formula  case  theory  remark  E_ads before reaction (negative = bound) [eV]
otherwise H-covered Si(001)-2×1 with unrebonded SB steps  reaction GeH2(g) → GeH2* (addition to dangling bonds; the Ge atom bridges the two sites) at two neighbouring atoms of a step's edge (bare Si and bare Si), 4.73 nm² cell  r²SCAN+rVV10  not checked against measurements; a structure isn't fully relaxed; one of the step's bonds has already formed  -2.12